DFT results

Calculations on Mn₃GeC₂ in #194 with DFT (PBE) yield a computed k-mesh bandgap (can be wider than the actual bandgap, values under 0.1 eV given as 0) of 0.00 eV.